1. non-polar orthorhombic (Pbcn) HfO2 with Ba on 3.12% of the cation sites and compensating vacancies on 1.56% of the O sites, clamped to the polar phase's (001) plane at -1% biaxial strain, in its own lowest orientation, one quasi-random Hf31BaO63 cell: r²SCAN+rVV10 average volume per cation 36.55 Å^3, mean in-plane stress (tensile positive) 0.7 GPa
2. tetragonal (P42/nmc) Hf0.5Zr0.5O2 with Gd on 12.5% of the cation sites, Si on 6.25% of the cation sites and compensating vacancies on 3.12% of the O sites, stress-free, one quasi-random Hf13Zr13Gd4Si2O62 cell: r²SCAN+rVV10 (remark: the tetragonal cell is distorted, and is tetragonal only on average) average volume per cation 33.60 Å^3
3. polar orthorhombic (Pca21) ZrO2 with Ba on 3.12% of the cation sites and compensating vacancies on 1.56% of the O sites, clamped to the polar phase's (001) plane at +2% biaxial strain, in its own lowest orientation, one quasi-random Zr31BaO63 cell: r²SCAN+rVV10 average volume per cation 34.90 Å^3, mean in-plane stress (tensile positive) 5.0 GPa
4. non-polar orthorhombic Hf0.5Zr0.5O2 (space group Pbcn) doped with 6.25 cat.% Ti, lattice-matched to the polar phase's (001) plane under -1% biaxial strain, own minimum-energy orientation, cation disorder from a single Hf15Zr15Ti2O64 SQS: r²SCAN+rVV10 average volume per cation 36.30 Å^3, mean in-plane stress (tensile positive) 1.7 GPa
5. Pca2₁ ZrO2, stress-free, uniform polarization reversal through the tetragonal structure: r²SCAN+rVV10 volume per cation site at the transition state 33.97 Å^3, computed band-gap energy (at the transition state) 4.67 eV
6. layered hexagonal AlN doped with 25 cat% Sc, held flat, lattice-matched in plane to wurtzite (0001), biaxially strained by +1%, one SQS supercell (Al36Sc12N48): r²SCAN+rVV10 average volume per cation 20.23 Å^3, ratio of the c to the a lattice parameter 1.358, mean in-plane stress (tensile positive) -21.6 GPa
7. polar orthorhombic (Pca21) ZrO2 with Al on 6.25% of the cation sites and compensating vacancies on 1.56% of the O sites, (111) film at -1% biaxial strain, one quasi-random Zr30Al2O63 cell, uniform polarization reversal with oxygen crossing the cation planes, through Pbcm: r²SCAN+rVV10 (remark: the polar phase is strongly distorted) volume per cation site at the transition state 32.65 Å^3, computed band-gap energy (at the transition state) 3.75 eV
8. layered hexagonal Al0.83Sc0.17N doped with 12.5 cat% Gd, held flat, zero stress, one Al34Sc8Gd6N48 special quasirandom structure (SQS): r²SCAN+rVV10 average volume per cation 22.64 Å^3, ratio of the c to the a lattice parameter 1.269